First-principles data

Compound	Method	Remark	Upper bound on log10(k∞/s⁻¹) at 200 °C	Upper bound on log10(k∞/s⁻¹) at 300 °C	Upper bound on log10(k∞/s⁻¹) at 400 °C
gas-phase reaction TaMeCl4 → TaMeCl3 + Cl	a collision-limit estimate on ωB97M(2)//PBE0-D3(BJ)	not checked against measurements	-23.7	-16.5	-11.5
gas-phase reaction Rh(MeCp)(C2H4)2 → Rh(MeCp)(C2H4) + C2H4	a collision-limit estimate on ωB97M(2)//PBE0-D3(BJ)	not checked against measurements	-1.0	2.4	4.7
gas-phase reaction Si(SiH3)F3 → Si(SiH3)F2 + F	a collision-limit estimate on ωB97M-V//PBE0-D3(BJ)	not checked against measurements	-55.0	-42.2	-33.3
the gas-phase reaction TiCp2F2 → TiCp2F + F	a collision-limit estimate on PBE0-D3(BJ)	not checked against measurements	-30.6	-22.2	-16.3
gas-phase reaction GeMe3(SH) → GeMe3 + SH	a collision-limit estimate on ωB97M(2)//PBE0-D3(BJ)	not checked against measurements	-21.6	-14.8	-10.0
gas-phase reaction WOF4 → WF4 + O	a collision-limit estimate on CCSD(T)//PBE0-D3(BJ)	not checked against measurements	-58.2	-44.9	-35.6
gas-phase reaction Mg(SiH3)Cl → MgCl + SiH3	a collision-limit estimate on CCSD(T)//PBE0-D3(BJ)	not checked against measurements	-9.9	-5.2	-1.9
the gas-phase reaction WO(NEt2)4 → WO(NEt2)3 + NEt2	a collision-limit estimate on r²SCAN-D4//PBE0-D3(BJ)	not checked against measurements	-2.6	1.8	4.9